{"formula": "single phosphorus atom substituted into the copper lattice 5.4 Å beneath the (100) face", "xc": "r²SCAN+rVV10 on rescaled rev-vdW-DF2 geometries", "remark": "the same calculation in rev-vdW-DF2 missed its lab check on pure metals", "E_form(P_Cu) with respect to PH₃(g) − 3/2 H₂(g) and solid Cu [eV]": -0.11}
{"formula": "CuAu-I GaAlAs₂", "case": "W_Ga defect, alloy with ordered site occupancies", "xc": "DD-RSH-CAM", "most positive stable charge [e]": 1, "lowest stable net charge [e]": -1}
{"formula": "N dopant at the O site of amorphous In-Ga-O with cation ratio In:Ga = 2:1", "case": "O site originally coordinated by Ga (1.90 Å) and two In (2.03 and 2.18 Å)", "xc": "DFT-HSE06", "remark": "a learned potential made the glass; not checked against measurements, and a related check on crystals missed; one site in one model", "energy of reaction of ½N₂ with the oxygen vacancy of charge 0 to give a filled site of charge -1 (Fermi level at the bottom of the conduction band, negative if energetically favourable) [eV]": 1.57, "energy of reaction of ½N₂ with the oxygen vacancy of charge +2 to give a filled site of charge -1 (Fermi level at the bottom of the conduction band, negative if energetically favourable) [eV]": 1.96}
{"formula": "CF₄(ads) → CF₃(ads) + F(ads) on the Rh(111) surface", "xc": "harmonic transition-state theory on rev-vdW-DF2", "remark": "this method missed its lab check on barriers", "decadic logarithm of the forward rate coefficient in s⁻¹ at 200 °C": -7.6, "decadic logarithm of the forward rate coefficient in s⁻¹ at 300 °C": -3.9, "decadic logarithm of the forward rate coefficient in s⁻¹ at 400 °C": -1.2, "300 °C reverse rate constant per site at unit coverages, log10(k/s⁻¹)": -5.2, "log10 of the reaction probability per incident gas molecule at 300 °C": -17.3}
{"formula": "TiSi₂", "sg": "Fddd", "case": "Inᵢ defect", "xc": "PBEsol on r²SCAN geometries", "remark": "not checked against measurements; it pushes an atom of Si off its site", "dissolution energy of In, referenced to bulk In [eV]": 4.01}
{"formula": "α-quartz SiO2(0001) with 9.7 geminal silanols per nm²", "case": "etch step (*O)2Si(OH)2 + HF(g) → (*O)SiF(OH)2 + *OH (HF breaking the Si-O back bond, with a neighbouring group of the surface as the proton's relay), 1.44 nm² cell", "xc": "transition-state theory on HSE06-D3(BJ)//r²SCAN+rVV10", "remark": "r2SCAN+rVV10 missed its lab check on barriers; a higher saddle may lie on the way", "log10(rate/s⁻¹) per free site, from the gas at 1 Torr and 25 °C": -21.0, "log10(rate/s⁻¹) per free site, from the gas at 1 Torr and 250 °C": -11.2, "log10(rate/s⁻¹) per free site, from the gas at 1 Torr and 600 °C": -5.9, "log10(k/s⁻¹) from the adsorbed state at 25 °C": -19.5, "log10(k/s⁻¹) from the adsorbed state at 250 °C": -6.0, "log10(k/s⁻¹) from the adsorbed state at 600 °C": 1.2}
{"formula": "clean GaN(10-10), with one In atom in the nearest like top site that isn't bonded to the site", "case": "reaction NH3(g) → NH2* + H* (dissociative adsorption; NH2 goes to the Ga atom and H to the N atom) at two bonded surface atoms (bare Ga and bare N), 1.32 nm² cell", "xc": "ωB97M-V//r²SCAN+rVV10", "remark": "not checked against measurements", "energy of the product relative to the separated reactants [eV]": -2.68}
{"formula": "amorphous mixed oxide of indium, gallium and zinc in the atomic proportions 1:4:1", "case": "Ga atom (bonded to 4 O; 2.57 Å from the defect) at interstitial H (charge +1; as a hydroxyl; nearest metals In at 2.4 Å, Ga at 2.5 Å, Ga at 2.6 Å, Ga at 2.8 Å and Ga at 3.0 Å)", "xc": "DFT-r2SCAN", "remark": "such values missed their lab check; a learned potential made the glass; the sign means little, as η is near 1", "⁷¹Ga quadrupolar coupling constant C_Q [MHz]": 16.6, "EFG tensor asymmetry": 0.95}
{"formula": "gaseous Ir(C2H4)(CO)⁻", "case": "anion of: carbonyl(ethylene)iridium", "xc": "ωB97M-V//ωB97X-D3(BJ)", "multiplicity of the electronic ground state": 1}
{"formula": "the gas-phase reaction Mo(CO)5 + C6H5OH → MoH(OC6H5)(CO)5", "case": "second reactant: a molecular model of a phenolic hydroxyl; surface modeled: an oxidised carbon mask, or a resist", "xc": "ωB97M-V//ωB97X-D3(BJ)", "remark": "not checked against measurements; the product's new H bridges the metal and a ligand's carbon", "298 K reaction enthalpy [kJ/mol]": 18.9, "Gibbs free energy of reaction at 100 °C and 1 bar [kJ/mol]": 82.0, "Gibbs free energy of reaction at 200 °C and 1 bar [kJ/mol]": 100.0, "Gibbs free energy of reaction at 300 °C and 1 bar [kJ/mol]": 117.9, "Gibbs free energy of reaction at 400 °C and 1 bar [kJ/mol]": 135.8}
{"formula": "Ba-doped, O-deficient tetragonal ZrO₂ (P42/nmc) with Ba on 3.12% of cation sites and compensating vacancies on 1.56% of O sites", "case": "coherent with the (111) plane of the polar phase at -1% biaxial strain, in its own most stable orientation, one SQS supercell (Zr₃₁BaO₆₃)", "xc": "DFT-PBEsol", "remark": "not checked against measurements", "ε∞ (mean)": 5.52}
{"formula": "Al₂Ca", "sg": "Fd3̄m", "case": "Nᵢ defect", "xc": "DFT-r2SCAN", "remark": "not checked against measurements", "ΔEf relative to the most stable N site (Al-rich limit set by E_f = 0 for a native defect) [eV]": 0.00, "ΔEf relative to the most stable N site (Ca-rich limit set by E_f = 0 for a native defect) [eV]": 0.00, "ΔEf relative to the most stable N site (midpoint chemical potentials) [eV]": 0.00}